First-principles data

1. Hi⁺ bonded to O at the 180° domain boundary on the (100) plane in polar Pca2₁ HfO2, with the tetragonal pattern reversed and the polar layers in register, charge +1, defect at (0.25, 0.25, 0.25) of the non-polar parent's cell, 4-fold O site, one defect per 51 Å² of wall, wall moving with oxygen crossing the cation plane: LDA on r2SCAN+rVV10 geometries (remark: not checked against measurements) domain-wall motion barrier without the defect, for the same wall area 0.124 eV